Computed values

compound; case; functional; remark; result
a free-standing (111) film of 5 cation layers cut from polar orthorhombic (Pca21) Hf0.5Zr0.5O2; polar axis c, Hf and Zr in alternate planes, with 4 × (O replaced by 2 F) on each face per 45 Å² cell; LDA on r2SCAN+rVV10 geometries; "not checked against measurements; includes the effect of the field from its faces' net charge"; "slab excess energy over the bulk crystal and isolated HF and H2O at 0 K, divided by the combined area of both faces -1.050 J/m^2; E − E_ref (ref.: bulk monoclinic P21/c with isolated HF and H2O at 0 K) -254.3 meV per cation"
freestanding polar orthorhombic (Pmn2_1) HfO2 (101) slab with 6 cation layers; indexed to 3.4 Å × 5.1 Å × 3.8 Å, 2 H2O on each surface per 26 Å² of cell area, surfaces labelled according to the as-cut polarization; r2SCAN on r2SCAN+rVV10 geometries; "not checked against measurements; the film left that phase as it relaxed, and what it became depends on the search"; "surface excess energy per unit area relative to the parent crystal and gaseous H2O at 0 K, averaged over both sides -0.308 J/m^2; energy with respect to the bulk monoclinic (P21/c) phase and isolated H2O at 0 K 41.4 meV per cation"
6-cation-layer free-standing (0001) slab of hexagonal wurtzite ZnO (P63mc); (2×2) surface cell, NH2⁻ on the positive face and H⁺ on the negative face, 3 of each added per 36 Å²; r2SCAN on r2SCAN+rVV10 geometries; "not checked against measurements; the relaxation didn't fully converge; unsure, as the film's gap is nearly or fully closed in r2SCAN+rVV10; includes the effect of the field from its faces' net charge"; "surface excess energy per unit area relative to the parent crystal and gaseous NH3 at 0 K, averaged over both sides 1.068 J/m^2; excess energy over bulk wurtzite (space group P63mc) and isolated NH3 at 0 K 200.8 meV per cation"
unsupported 8-cation-layer ZrO2 (110) slab cleaved from the cubic Fm-3m phase; H2O coverage of 3 per 36 Å² on each side; r2SCAN on r2SCAN+rVV10 geometries; "not checked against measurements; the film left that phase as it relaxed, and what it became depends on the search"; "surface excess energy per unit area relative to the parent crystal and gaseous H2O at 0 K, averaged over both sides -0.663 J/m^2; energy with respect to the bulk monoclinic (P21/c) phase and isolated H2O at 0 K -21.0 meV per cation"